When the (010) surface of PtAu4Ag (Cmc21) (14.8 Å film) is calculated with GGA-PBEsol (remark: doubtful: this method may have relaxed the cell to another structure than the given one), the surface energy per unit area is 1.23 J m⁻². When a (100)-oriented Ta4Ru surface (I4/m) (7.2 Å slab) is calculated with r²SCAN+D3(BJ), the surface energy per unit area is 3.42 J m⁻². We ran r²SCAN on a (10-11)-oriented Ag7Cu2 surface (P-3m1) (9.7 Å slab) and found that its surface energy per unit area is 1.03 J m⁻². When a (100)-oriented W2Al5 surface (P4/mbm) (18.2 Å slab) is calculated with optB86b-vdW (remark: doubtful: it includes the strain energy of another functional's geometry), the surface energy per unit area is 2.30 J m⁻².